First-principles data

Fe2O5 (C2/m, No. 12) | PBEsol (remark: not the ground state) | softest optical mode frequency at q = 0 (negative if unstable): 177.7 cm^-1
ordered MgSe0.4Te0.6 (R3m, No. 160) | mTASK | hole eff. mass (directional harmonic avg.): 0.693 m_0
Rb2MgI4 (I4/mmm, No. 139), on the lattice of Cs2MgI4 | HSE06 | calculated lowest direct band-gap energy E_dir: 3.700 eV
ZnIn2SnN4 (I-4) | PET-OMat-S+D3(BJ) (machine-learned potential) | atomic volume: 14.7 Å^3/atom
NiAu2In (P4/mmm, No. 123), on the lattice of PdAu2In | r²SCAN+rVV10 | N(E) within ~0.2 eV of E_F: 0.509 states/eV per atom | mean carrier speed at the Fermi energy: 5.830 10⁵ m/s | spin polarization near the Fermi level: -8.56 % | largest local spin magnetic moment μ_spin: 0.268 μ_B
TiNi2Si2 (I4/mmm, No. 139), at 10 GPa | SevenNet-0 (machine-learned potential) | atomic volume: 12.4 Å^3/atom
NaZnSeH (R-3m, No. 166), -0.75% biaxial strain in the (11-20) plane | PBEsol | strain-induced change in total energy: 0.420 meV/atom | direction-averaged in-plane stress σ_ip (positive for tension): -0.503 GPa
Ti2ZnN MAX phase, +1% biaxial strain in the (0001) plane | TM | N(E) within ~0.2 eV of E_F: 0.495 states/eV per atom | strain-induced change in total energy: 2.386 meV/atom | direction-averaged in-plane stress σ_ip (positive for tension): 3.400 GPa
Sc2PdPtZn (Cm, No. 8) | r2SCAN | theoretical density: 8.438 g/cm³ | average distance from each atom to its closest neighbor: 2.620 angstrom | average distance between Pd and its 10 nearest neighbours: 2.784 angstrom | average distance between Pt and its 10 nearest neighbours: 2.782 angstrom
ordered K0.2Na0.8Br (R-3m, No. 166) | PBEsol | elastic Debye temperature θ_D: 203.8 K
V6C3N (R3, No. 146) | OFR2 | N(E) within ~0.2 eV of E_F: 0.658 states/eV per atom
Sc5AlSb6 (R3) | r2SCAN | atomic volume: 31.0 Å^3/atom
MgIn2GeN4 (I-42m, No. 121), -0.5% biaxial strain in the (100) plane | MS1 | atomic volume: 13.6 Å^3/atom
ordered RbSe0.75S0.25 (P3m1, No. 156) | PBE0 | softest optical mode frequency at q = 0 (negative if unstable): 35.47 cm^-1
Na3TeF (Pm-3m, No. 221), at 6 GPa | PBEsol | softest optical mode frequency at q = 0 (negative if unstable): 137.1 cm^-1 | mean electronic dielectric constant ε_∞: 4.159 | directionally averaged long-wavelength refractive index: 2.039 | optical anisotropy Δn (n_e − n_o): 0.000
Zr2V3Al (R-3m) | SevenNet-0 (machine-learned potential) | Voigt–Reuss–Hill shear modulus: 15.00 GPa | Young's modulus (Voigt–Reuss–Hill average): 43.27 GPa | elastic tensor component C11: 151.7 GPa | elastic tensor component C12: 128.9 GPa | elastic tensor component C13: 101.1 GPa | elastic tensor component C33: 161.9 GPa
ScGaAl3As5 (Imm2) | r2SCAN | theoretical density: 3.960 g/cm³ | average distance from each atom to its closest neighbor: 2.480 angstrom | cell length a: 4.050 angstrom | unit-cell edge length b: 4.050 angstrom | c-axis lattice parameter: 29.16 angstrom | average Sc-site bond length (4 nearest neighbors): 2.620 angstrom
CuIn2 (P4/mmm, No. 123) | BEEF-vdW | formation energy from the elements: 0.10 eV/atom
Ca2Bi2O7 (C2/m, No. 12) | PBEsol (remark: doubtful) | hole eff. mass (directional harmonic avg.): 2.610 m_0
HfNbIn (I4mm, No. 107) | mBEEF | atomic volume: 20.0 Å^3/atom
Ba2Sr2AsSe2I (P2/m, No. 10) | rev-vdW-DF2 | hole eff. mass (directional harmonic avg.): 0.424 m_0 | Voigt–Reuss–Hill shear modulus: 21.43 GPa | Young's modulus (Voigt–Reuss–Hill average): 53.32 GPa | Γ-point frequency of the computational cell's topmost phonon branch: 148.8 cm^-1 | ν_H: 0.244 | longitudinal sound velocity v_l (polycrystalline): 3.708 km/s
LiCuGa2SeS3 (Cm, No. 8) | HSE06 | atomic volume: 20.0 Å^3/atom
NaIrSe2 (P-3m1) | LDA | electron effective mass m*: 0.27 m_0
PdB (P4/nmm) | HSEsol | calculated electronic band gap: 0.00 eV
Mg2Pd2Al (Immm), +0.5% uniaxial strain along [001] | EAM (force field) (remark: doubtful: it relaxed to a cell whose proportions differ from the given one's by over 8%) | strain-induced change in total energy: 0.089 meV/atom | uniaxial stress (+ tensile, − compressive): 0.305 GPa
LiAg2Al3O6 (C2/m) | MACE-MPA-0 (machine-learned potential) | bulk modulus K: 143 GPa
AgSb3O6 (P2/m, No. 10), on the lattice of AgBi3O6 | r2SCAN (remark: without LO-TO splitting) | top zone-centre optical mode: 532 cm^-1
Sr2IrRhIn4 (Amm2, No. 38) | vdW-DF2 (remark: doubtful: it relaxed to a cell whose proportions differ from the given one's by over 8%) | N(E) within ~0.2 eV of E_F: 0.513 states/eV per atom
ordered In0.5Al0.5S (Cm, No. 8) | rVV10 (remark: without LO-TO splitting) | top zone-centre optical mode: 481 cm^-1
YNi2Ge (P63/mmc) | PBEsol (remark: without LO-TO splitting) | top zone-centre optical mode: 260 cm^-1
YSc3Al4Pb4 (Cm) | SevenNet-0 (machine-learned potential) | softest optical mode frequency at q = 0 (negative if unstable): 41.93 cm^-1
LiSrCuCl3F3 (P1, No. 1) | r2SCAN (remark: not the ground state; doubtful: the cell and its end members may not have kept one structure) | mixing energy relative to LiSrCuF6 and LiSrCuCl6 in the P312 structure: 7.955 meV/atom